First-principles data

Mo monomer on Cu(100) with a quarter of the first-layer atoms replaced by Ge / transition-state theory on r2SCAN+rVV10 (remark: not checked against measurements; the adatom is metastable, as it's lower once it enters or rearranges the surface; the added element's arrangement is assumed; the prefactor is assumed, and may be tenfold off) / rate per path of exchange with a surface atom (25 °C) 89000 s⁻¹ / rate per path of exchange with a surface atom (100 °C) 2.9e+06 s⁻¹ / rate per path of exchange with a surface atom (250 °C) 1.6e+08 s⁻¹ / rate per path of exchange with a surface atom (400 °C) 1.4e+09 s⁻¹